{"formula": "Ru3Co3Ge2Si4", "sg": "#38", "case": "neutral Co(Si) (next to 4 Co, 2 Ge, 4 Ru and 4 Si), 36-atom cell", "xc": "r²SCAN", "electronic DOS in a window of about ±0.4 eV centered on the Fermi energy [states/eV per atom]": 0.323, "spin polarisation near the Fermi level [%]": 38.31, "net magnetic moment of the simulation cell (spin only) [Bohr magnetons]": 10.13, "maximum site-projected spin moment [Bohr magnetons]": 1.823}
{"formula": "Ba3Ga2", "sg": "#127", "xc": "SOGGA", "electronic DOS in a window of about ±0.4 eV centered on the Fermi energy [states/eV per atom]": 1.258}
{"formula": "HfNi2Si2", "sg": "P4/nmm", "case": "Ti substituting for Hf, 1 in 8", "xc": "WC", "electronic DOS in a window of about ±0.4 eV centered on the Fermi energy [states/eV per atom]": 0.468}
{"formula": "corundum-type titanium sesquioxide", "sg": "#167", "case": "Pd(Ti), 1 in 16", "xc": "r²SCAN", "electronic DOS in a window of about ±0.4 eV centered on the Fermi energy [states/eV per atom]": 0.472}
{"formula": "Zr8C3N4", "sg": "#12", "case": "neutral V(Zr) (next to 3 C and 3 N), 30-atom cell", "xc": "r2SCAN-L", "electronic DOS in a window of about ±0.4 eV centered on the Fermi energy [states/eV per atom]": 0.300}
{"formula": "Mn3CdGe2", "sg": "#191", "xc": "optB86b-vdW", "electronic DOS in a window of about ±0.4 eV centered on the Fermi energy [states/eV per atom]": 0.662, "spin polarisation near the Fermi level [%]": -29.70, "maximum site-projected spin moment [Bohr magnetons]": 2.599}
{"formula": "Ti3CoNi2", "sg": "Immm", "xc": "vdW-DF2", "electronic DOS in a window of about ±0.4 eV centered on the Fermi energy [states/eV per atom]": 1.038}
{"formula": "Zr2Ti6Si7Ge", "sg": "Cm", "xc": "r2SCAN+SOC", "electronic DOS in a window of about ±0.4 eV centered on the Fermi energy [states/eV per atom]": 0.367}
{"formula": "RuCo2Rh3Al6", "sg": "Pmm2", "xc": "vdW-DF2", "electronic DOS in a window of about ±0.4 eV centered on the Fermi energy [states/eV per atom]": 0.294}
{"formula": "YRhAu2", "sg": "#119", "case": "neutral Rh(Au) (site 2 of 2), 32-atom cell", "xc": "TASK", "electronic DOS in a window of about ±0.4 eV centered on the Fermi energy [states/eV per atom]": 0.447}
{"formula": "Nb3WSi2C6", "sg": "#156", "xc": "HSE06", "electronic DOS in a window of about ±0.4 eV centered on the Fermi energy [states/eV per atom]": 0.306}
{"formula": "α-molybdenum diboride", "case": "Zr(Mo), 25% Zr", "xc": "LDA", "electronic DOS in a window of about ±0.4 eV centered on the Fermi energy [states/eV per atom]": 0.391}
{"formula": "Ti4CO", "sg": "#109", "xc": "HSE06", "electronic DOS in a window of about ±0.4 eV centered on the Fermi energy [states/eV per atom]": 0.343}
{"formula": "NiAs-type aluminium arsenide", "case": "Na(Al), 6.25% Na", "xc": "AM05", "electronic DOS in a window of about ±0.4 eV centered on the Fermi energy [states/eV per atom]": 0.335}
{"formula": "Ir3Cu2", "sg": "#166", "case": "Mn(Ir) (next to 6 Cu and 6 Ir), 1 in 21", "xc": "r²SCAN", "electronic DOS in a window of about ±0.4 eV centered on the Fermi energy [states/eV per atom]": 0.784, "spin polarisation near the Fermi level [%]": -1.53, "net magnetic moment of the simulation cell (spin only) [Bohr magnetons]": 5.463, "maximum site-projected spin moment [Bohr magnetons]": 3.904}
{"formula": "Ba2CuZnO4", "sg": "#123", "case": "Li(Cu), 1 in 4", "xc": "r2SCAN+SOC", "electronic DOS in a window of about ±0.4 eV centered on the Fermi energy [states/eV per atom]": 0.067}
{"formula": "Mn3Fe3Ni", "sg": "R3m", "case": "Ru substituting for Fe (next to 6 Fe, 5 Mn and 3 Ni), 1 in 12", "xc": "HSE06", "remark": "doubtful: the result may owe much to the strain of another method's geometry", "electronic DOS in a window of about ±0.4 eV centered on the Fermi energy [states/eV per atom]": 0.333, "spin polarisation near the Fermi level [%]": -12.89, "net magnetic moment of the simulation cell (spin only) [Bohr magnetons]": 72.65, "maximum site-projected spin moment [Bohr magnetons]": 3.679}
{"formula": "Pt2Al3", "sg": "#164", "case": "Ga(Pt), 1 in 18", "xc": "PBEsol", "electronic DOS in a window of about ±0.4 eV centered on the Fermi energy [states/eV per atom]": 0.169}
{"formula": "MgZnSn", "sg": "#36", "xc": "PBEsol", "remark": "doubtful", "electronic DOS in a window of about ±0.4 eV centered on the Fermi energy [states/eV per atom]": 0.256}
{"formula": "BaGaAl", "sg": "P3m1", "case": "neutral Ba interstitial, 54-atom cell", "xc": "r2SCAN+SOC", "electronic DOS in a window of about ±0.4 eV centered on the Fermi energy [states/eV per atom]": 0.587}
{"formula": "Mg2ScTi3S8", "sg": "#166", "case": "neutral V(Ti), 28-atom cell", "xc": "N12", "electronic DOS in a window of about ±0.4 eV centered on the Fermi energy [states/eV per atom]": 0.390}
{"formula": "Au2SiSb5Se6", "sg": "#1", "case": "middle pair", "xc": "HSE06", "electronic DOS in a window of about ±0.4 eV centered on the Fermi energy [states/eV per atom]": 0.247}
{"formula": "ZrPdNiSn", "sg": "F-43m", "xc": "MS-PBEl", "electronic DOS in a window of about ±0.4 eV centered on the Fermi energy [states/eV per atom]": 0.491}
{"formula": "Rh3Pd", "sg": "#139", "case": "neutral V(Rh) (site 2 of 2), 32-atom cell", "xc": "MGGAC", "electronic DOS in a window of about ±0.4 eV centered on the Fermi energy [states/eV per atom]": 1.461}